Mg3TiWN5 (Cm, No. 8); r2SCAN; absolute reflectance anisotropy between polarizations at 633 nm: 17 points; mean interband contribution to Im ε between 800 and 2500 nm: 4.1; spectrally averaged (700–1350 nm) volume-normalised absorption of a small nanosphere in water: 10.2 μm² per μm³; spectrally averaged (400–700 nm) volume-normalised absorption of a small nanosphere in water: 5.5 μm² per μm³
Li4MgZr15N20 (I4/m); r2SCAN; absolute reflectance anisotropy between polarizations at 633 nm: 11 points; mean interband contribution to Im ε between 800 and 2500 nm: 4.6; spectrally averaged (700–1350 nm) volume-normalised absorption of a small nanosphere in water: 27.7 μm² per μm³; spectrally averaged (400–700 nm) volume-normalised absorption of a small nanosphere in water: 11.1 μm² per μm³
TiNb3O8 (P-4m2, No. 115); r2SCAN; absolute reflectance anisotropy between polarizations at 633 nm: 49 points; mean interband contribution to Im ε between 800 and 2500 nm: 10.8; spectrally averaged (700–1350 nm) volume-normalised absorption of a small nanosphere in water: 19.9 μm² per μm³; spectrally averaged (400–700 nm) volume-normalised absorption of a small nanosphere in water: 12.5 μm² per μm³
Li3MgHf8Zr4N16 (P4/mmm, No. 123); r2SCAN; absolute reflectance anisotropy between polarizations at 633 nm: 32 points; mean interband contribution to Im ε between 800 and 2500 nm: 8.3; spectrally averaged (700–1350 nm) volume-normalised absorption of a small nanosphere in water: 22.0 μm² per μm³; spectrally averaged (400–700 nm) volume-normalised absorption of a small nanosphere in water: 17.2 μm² per μm³
HfSBr (R3m, No. 160); r2SCAN+rVV10; absolute reflectance anisotropy between polarizations at 633 nm: 7 points
ZnSc8Hf3Ti4N16 (R3m, No. 160); r2SCAN; absolute reflectance anisotropy between polarizations at 633 nm: 15 points; CIELAB a* − b*: 15
B1 hafnium nitride; r2SCAN; absolute reflectance anisotropy between polarizations at 633 nm: 0 points; mean interband contribution to Im ε between 800 and 2500 nm: 1.5; spectrally averaged (700–1350 nm) volume-normalised absorption of a small nanosphere in water: 0.5 μm² per μm³; spectrally averaged (400–700 nm) volume-normalised absorption of a small nanosphere in water: 66.1 μm² per μm³
Sc3Se4 (Cmmm, No. 65); r2SCAN+rVV10; absolute reflectance anisotropy between polarizations at 633 nm: 9 points